| Compound | Symmetry | System | Theory | Remark | Result |
|---|---|---|---|---|---|
| copper dialuminide (CuAl2) | I4/mcm, #140 | off-center Hf on the Cu site | RPBE | not checked against measurements; a host atom left its site as it relaxed; may depend on the cell's size | formation energy above that of the most favorable Hf site, at the Cu-rich extreme where the formation energy of a native defect falls to zero 2.39 eV; formation energy above that of the most favorable Hf site, at the Al-rich extreme where the formation energy of a native defect falls to zero 1.26 eV; defect formation energy relative to the lowest-energy Hf site, with chemical potentials halfway between their extremes 1.83 eV |
| nickel monosilicide (NiSi) | Pnma, #62 | hafnium replacing silicon | DFT (r2SCAN) | not checked against measurements | formation energy above that of the most favorable Hf site, at the Ni-rich extreme where the formation energy of a native defect falls to zero 0.00 eV; formation energy above that of the most favorable Hf site, at the Si-rich extreme where the formation energy of a native defect falls to zero 1.31 eV; defect formation energy relative to the lowest-energy Hf site, with chemical potentials halfway between their extremes 0.00 eV |